Relaxed structures from a DFT study of Ru(CH2CHCHCH2)(PhEt) adsorbed on Ru(0001) precovered with 7.5 H per nm²

They can include metastable forms and reference structures, such as a clean host or a free molecule. Learned potentials proposed many of the starting structures, and made any amorphous part.

A slab (C12H28Ru101), relaxed in rev-vdW-DF2 with the first 50 atoms held:
141
Lattice="13.5531 0 0 -6.7765 11.7373 0 0 0 27.5" pbc="T T F"
Ru 0 1.565 6
Ru 2.711 1.565 6
Ru 5.421 1.565 6
Ru 8.132 1.565 6
Ru 10.842 1.565 6
Ru -1.355 3.912 6
Ru 1.355 3.912 6
Ru 4.066 3.912 6
Ru 6.777 3.912 6
Ru 9.487 3.912 6
Ru -2.711 6.26 6
Ru 0 6.26 6
Ru 2.711 6.26 6
Ru 5.421 6.26 6
Ru 8.132 6.26 6
Ru -4.066 8.607 6
Ru -1.355 8.607 6
Ru 1.355 8.607 6
Ru 4.066 8.607 6
Ru 6.776 8.607 6
Ru -5.421 10.955 6
Ru -2.711 10.955 6
Ru 0 10.955 6
Ru 2.711 10.955 6
Ru 5.421 10.955 6
Ru 1.355 0.782 8.138
Ru 4.066 0.782 8.138
Ru 6.777 0.782 8.138
Ru 9.487 0.782 8.138
Ru 12.198 0.782 8.138
Ru 0 3.13 8.138
Ru 2.711 3.13 8.138
Ru 5.421 3.13 8.138
Ru 8.132 3.13 8.138
Ru 10.843 3.13 8.138
Ru -1.355 5.477 8.138
Ru 1.355 5.477 8.138
Ru 4.066 5.477 8.138
Ru 6.777 5.477 8.138
Ru 9.487 5.477 8.138
Ru -2.711 7.825 8.138
Ru 0 7.825 8.138
Ru 2.711 7.825 8.138
Ru 5.421 7.825 8.138
Ru 8.132 7.825 8.138
Ru -4.066 10.172 8.138
Ru -1.355 10.172 8.138
Ru 1.355 10.172 8.138
Ru 4.066 10.172 8.138
Ru 6.777 10.172 8.138
Ru 5.422 6.261 10.246
Ru -2.716 10.961 10.249
Ru 0 1.562 10.27
Ru 2.721 1.568 10.276
Ru 5.422 1.561 10.264
Ru 8.125 1.566 10.272
Ru 10.848 1.561 10.276
Ru -1.353 3.909 10.266
Ru 1.358 3.908 10.264
Ru 4.075 3.908 10.258
Ru 6.766 3.911 10.262
Ru 9.485 3.915 10.269
Ru -2.708 6.256 10.266
Ru 0 6.257 10.273
Ru 2.706 6.267 10.25
Ru 8.139 6.269 10.253
Ru -4.061 8.62 10.271
Ru -1.357 8.61 10.275
Ru 1.36 8.611 10.286
Ru 4.073 8.602 10.258
Ru 6.773 8.601 10.266
Ru -5.427 10.957 10.257
Ru 0.004 10.959 10.255
Ru 2.717 10.954 10.266
Ru 5.429 10.955 10.263
Ru 2.714 3.114 12.344
Ru 8.131 3.11 12.337
Ru 1.349 5.47 12.35
Ru 9.498 5.479 12.323
Ru 8.168 7.846 12.323
Ru -4.059 10.198 12.331
Ru 6.789 10.167 12.336
Ru 1.394 0.751 12.371
Ru 4.051 0.776 12.371
Ru 6.802 0.775 12.373
Ru 9.448 0.771 12.37
Ru 12.2 0.759 12.403
Ru 0.018 3.139 12.394
Ru 10.825 3.136 12.394
Ru -1.377 5.496 12.398
Ru 4.016 5.479 12.356
Ru 6.841 5.485 12.366
Ru -2.726 7.832 12.36
Ru 0 7.832 12.395
Ru 2.694 7.832 12.352
Ru 5.438 7.803 12.36
Ru -1.356 10.193 12.352
Ru 1.334 10.216 12.366
Ru 4.063 10.17 12.362
Ru 5.427 3.189 12.461
H 1.382 2.33 13.424
H 9.461 2.341 13.436
H 12.198 2.34 13.417
H 0.02 4.692 13.43
H 10.818 4.709 13.443
H -1.384 7.043 13.437
H 1.355 7.027 13.421
H -2.765 9.397 13.419
H -0.011 9.435 13.43
H 2.74 9.396 13.414
H -6.74 11.695 13.435
H 4.06 11.708 13.427
Ru 5.435 1.592 14.426
C 5.436 4.216 14.425
H 8.197 8.033 14.426
C 4.199 5.023 14.491
C 6.691 4.992 14.513
C 4.244 6.448 14.492
C 6.72 6.417 14.547
C 5.488 7.198 14.481
H 3.342 6.985 14.8
H 3.296 4.532 14.863
H 7.579 4.459 14.87
H 8.835 6.439 14.937
C 7.967 7.11 15.039
H 5.48 8.162 15.001
H 5.418 3.379 15.213
H 3.072 0.154 15.322
H -2.174 10.881 15.321
H -0.041 11.121 15.363
C 4.152 0.125 15.483
H 7.996 0.71 15.466
C 6.943 0.437 15.559
C 4.717 1.037 16.414
C 6.137 1.189 16.456
C 7.855 7.605 16.489
H 7.065 8.359 16.602
H 8.805 8.056 16.808
H 4.091 1.752 16.954
H 6.56 2.017 17.032
H 7.628 6.763 17.161
